First-principles data

r²SCAN+SOC gives Ag3AuIn8 intermetallic (I4/m) (remark: doubtful: it includes the strain energy of another functional's geometry) an energy relative to the P422 order of 0.770 meV/atom.